Computed values

Q: What does optB88-vdW give for LaNi4Pt (Cmmm)?
A: The atomic volume is 15.2 Å³/atom.

Q: What does GGA-PBE give for a neutral Ni vacancy in L12 MnNi3 (Pm-3m) (32-atom cell)?
A: The average nearest-neighbor outward relaxation at the defect site is -0.020 Å and the greatest distance moved by any host atom is 0.070 Å.

Q: What does GGA-PBEsol give for an As dopant on a Ge site (As_{Ge}) (next to 3 Ge and 1 Si) in SiGe (#8) (under -1% of biaxial strain in the (10-10) plane ({211} on the underlying cubic axes), 16.7% As)?
A: The calculated gap between the highest occupied and lowest unoccupied levels is 0.000 eV.

Task: estimate the r²SCAN result for an In dopant on a Sn site (In_{Sn}) in MgSnSb2 (#160) (1 in 7).
Answer: substitutional energy -0.21 eV